DFT results

Crystal, Symmetry, Theory, Remark, ΔE_mix vs. Cm In5GaPSb5 and Cm In5GaPAs5 [meV per atom]
In5GaPSb4As, Cm, HSE, doubtful: it includes the strain energy of another functional's geometry, 5.976
In5GaPSb2As3, Cm, revPBE, doubtful: it includes the strain energy of another functional's geometry, 10.58